Simulation summary

Formula & Symmetry & Functional & Remark & Onset of direct absorption at 1 per μm [eV] & Calculated onset above band gap [eV] & Onset of direct absorption at 10 per μm [eV] & Direct absorption at 589 nm [per μm] & Efficiency of an ideal solar cell 0.5 μm thick by direct absorption [%] \\
\hline
K₂LaBiO₄ & P2/m & r²SCAN shifted to the HSE06 gap & - & 3.39 & 0.49 & 4.65 & 0.00 & 1.4 \\
Cu3As4O6F6 & Cm & r²SCAN shifted to the HSE06 gap & - & 3.46 & 0.02 & 3.50 & 0.00 & 1.4 \\
C₁₀H₁₀CuN₄O₆ & P2₁/c & r²SCAN+rVV10 shifted to the HSE06 gap & - & 4.08 & 0.33 & 5.20 & 0.00 & 0.1 \\
dolomite-type MgSn(BO₃)₂ & - & r²SCAN shifted to the HSE06 gap & - & 5.95 & 0.11 & 6.93 & 0.00 & 0.0 \\
MgCoBO₄ & Pnma & r²SCAN+U shifted to the HSE06 gap & - & 4.58 & 0.18 & 4.74 & 0.00 & 0.0 \\
Rb₂HPO₄·2H₂O & P2₁/c & r²SCAN shifted to the HSE06 gap & - & 7.61 & 1.05 & 8.48 & 0.00 & 0.0 \\
KCaPmBr₆ & P3̄1c & r²SCAN+rVV10 shifted to the HSE06 gap & 4f levels left out & 5.56 & 0.08 & 5.66 & 0.00 & 0.0 \\
Rb₂NaNiF₆ & I4/mmm & r²SCAN+U shifted to the HSE06 gap & - & 3.12 & 0.33 & 4.57 & 0.00 & 2.8 \\
CsK₃Cd₂H₈ & P3̄m1 & r²SCAN shifted to the HSE06 gap & - & 3.70 & 0.03 & 4.46 & 0.00 & 0.5 \\
Al₂UO₆ & C2/m & r²SCAN shifted to the HSE06 gap & - & 3.41 & 0.24 & 3.63 & 0.00 & 1.5 \\
Na₂O₂·8H₂O & C2/c & r²SCAN+rVV10 shifted to the HSE06 gap & - & 5.75 & 0.14 & 7.94 & 0.00 & 0.0 \\
K₂MnP₂S₆ & P2₁/c & r²SCAN+rVV10 shifted to the HSE06 gap & - & 3.59 & 0.16 & 4.72 & 0.00 & 0.9 \\